Calculated properties

When the gas-phase dissociative ionization e⁻ + WCl(OH) → WCl + OH⁺ + 2 e⁻ is calculated with B2GP-PLYP-D3(BJ)//ωB97X-D3(BJ) (remark: not checked against measurements; a ground state's spin is unsure), the thermochemical threshold energy at 0 K is 18.20 eV.
We ran HSE06 on r²SCAN geometries on an O atom (bonded to 2 In and 1 Ga; 3.66 Å from the defect) at an O vacancy holding one H (charge -1; as H on metal; the missing O was bonded to 1 In, 1 Ga and 1 Zn; nearest metals In at 2.0 Å, Zn at 2.0 Å, Ga at 2.0 Å, Ga at 3.0 Å and Zn at 3.7 Å) in amorphous InGaZnO4 of low density (4.75 g/cm³) (remark: such values missed their lab check; a learned potential made the glass; it may ionize in a larger cell; metals trap two of the electrons, and in HSE06 such forms are almost never as stable as charge +1) and found that its quadrupole coupling C_Q of ¹⁷O is 5.89 MHz.
We ran r²SCAN-D4/SMD//B3LYP-D4 with no outer waters on the aqueous conversion of [Ge(H2O)4]²⁺ (distorted seesaw, singlet) to [Ge(H2O)5]²⁺ (square pyramidal, singlet) (balanced with H2O(l)) (remark: not checked against measurements) and found that its standard Gibbs energy change at 25 °C is 7.6 kJ/mol.
When the aqueous cleavage of the Si-Si bond of SiH2(OH)-SiH3 (a cluster model of silicon) by OH⁻ (3 further explicit waters, etchant at 1 mol/L, associative path) is calculated with PBE0-D3(BJ)/SMD//B3LYP-D4 (remark: this method missed its lab check; the change with temperature is unreliable), the log10 of the Eyring rate per bond in s⁻¹ (80 °C, 1 mol/L of etchant) is 4.8.
When the reaction MoCl5 → MoCl4* + Cl* at a full inhibitor layer of methanethiol (bound by MeSH → CH3S* + ½ H2; 6.2 per nm²), less one molecule per cell, on bare TiN(100) (1.78 nm² cell, gas at 10 Pa) is calculated with transition-state theory on optB88-vdW//r²SCAN+rVV10 (remark: not checked against measurements; from a constrained structure, not a true saddle; other bonds change too; the rate leaves out the wait in a deeper state, so may be far too fast; the top may be a constrained point on the way into the layer; with estimated vibrations), the log10 of the reverse rate constant in s⁻¹ (400 °C) is 7.3.
When Al on Si's site at the Lomer edge dislocation in Si (space group Fd-3m) (Burgers vector 1/2⟨110⟩, line along ⟨110⟩, glide plane (001), core structure: 5/7 ring, one defect per 15.4 Å of line) is calculated with DFT (r2SCAN) (remark: the crystal between the cell's cores is strongly sheared), the distance from Al to its nearest atom (in the bulk, charge -1) is 2.41 Å and the Löwdin charge of Al (in the bulk, charge -1) is 0.04 e.
When β-tantalum hemihydride is calculated with RPBE//rev-vdW-DF2 (remark: not checked against measurements), the harmonic enthalpy of formation at 298 K (from solid Ta and H2 gas at 1 bar) is -0.093 eV/atom.
When HBr adsorbed on the Si-terminated C54 TiSi2(111) surface is calculated with rev-vdW-DF2, the zero-point energy change on adsorption is 0.02 eV, the net Bader charge on the adsorbate is -0.09 e, the work function change on adsorption (one adsorbate per 1.36 nm²) is 0.23 eV and the highest harmonic wavenumber of the adsorbate is 2121 cm-1.
When the reaction nPrCOOH → C4H7O* + O* + H* (in which further bonds part too; nPrCOOH = butanoic acid) on bare W(110) (1.13 nm² cell) is calculated with rev-vdW-DF2//r²SCAN+rVV10 (remark: not checked against measurements; other bonds change too), the reaction energy (from the separated reactants to the adsorbed products, with the surface annealed) is -4.59 eV.
We ran ωB97M-V//ωB97X-D3(BJ) on the gas-phase oxygen atom transfer (OAT) reaction of Co(CO)3 with N2O forming CoO(CO)3 and N2 (remark: spin-contaminated) and found that its Eckart tunneling factor at the highest transition state (100 °C, doublet path) is 1.2, its Eckart tunneling factor at the highest transition state (200 °C, doublet path) is 1.1, its Eckart tunneling factor at the highest transition state (300 °C, doublet path) is 1.1 and its Eckart tunneling factor at the highest transition state (400 °C, doublet path) is 1.1.
When an Al atom (in CH3Al; bonded to C, and to O and 2 Ru of the surface) of reacted AlHMe2 (split into CH4Al (on O and Ru) and CH3 (on Ru)) on (2×2)-O/Ru(0001) (0.25 ML, hcp hollow) (adsorbed at a surface density of 0.99 × 10¹⁴ per cm²) is calculated with r²SCAN+rVV10 (remark: other products may be lower), the bond length Al-C is 1.93 Å, the bond length Al-O (to the surface) is 1.84 Å, the shortest bond length Al-Ru (to the surface) is 2.49 Å, the longest bond length Al-Ru (to the surface) is 2.61 Å and the height above the adsorbate-free surface's top heavy atom is 0.9 Å.
We ran HSE06 on r²SCAN geometries on an O atom (bonded to 3 Ga; 2.32 Å from the defect) at an O vacancy holding two H (charge 0; as two H on metals; the missing O was bonded to 3 Ga; nearest metals Ga at 1.7 Å, Ga at 1.9 Å, Ga at 2.1 Å, Ga at 2.9 Å and Ga at 3.2 Å) in non-crystalline Ga2O3 (remark: such values missed their lab check; a learned potential made the glass) and found that its quadrupole coupling C_Q of ¹⁷O is 5.79 MHz.